Simulation summary

At the r²SCAN+rVV10 level, Y₂Zr₂O₄NI₃ [P2₁/m, no. 11] shows a formation energy per atom of -2.81 eV/atom.
According to r2SCAN meta-GGA, FePd3Al4 [Im-3m] has a net magnetization of 0.22 Bohr magnetons per atom.
According to r2SCAN meta-GGA, a (011̄2) slab of ZrNb₃Fe₆Ga₂ [P3m1, no. 156] has a surface energy per unit area of 2.42 J/m2.
According to r2SCAN meta-GGA, BaSc₂Sn₃ [P3̄m1, no. 164] has a ρ of 5.37 g/cc, a decomposition energy (negative if stable) of 140 meV per atom, a cohesive energy per atom of 3.92 eV/atom and a D(EF) of 0.37 per eV per atom.
At the r2SCAN meta-GGA level, a (101̄2) slab of Ta₂OsC [P6₃/mmc, no. 194] shows a surface energy per unit area of 2.63 J/m2.
At the r2SCAN meta-GGA level, WSi [P4/nmm, no. 129] shows a ρ of 12.58 g/cc, a cohesive energy per atom of 6.55 eV/atom and a D(EF) of 0.192 per eV per atom.
At the PBEsol+DMFT at 600 K level, RuNb₃O₁₀ [I4/mmm, no. 139] (double counting: following, bands: pbesol, kelvin: 600) shows a share of the density of states projected onto magnetic ions at the poorer gap edge in dynamical mean-field theory (0 if there is no gap or a wide band sets it) of 0.00 %.
At the HSE06 hybrid DFT level, Rh(NO₂)₃ [P6₃, no. 173] shows a calculated band gap Eg of 4.80 eV.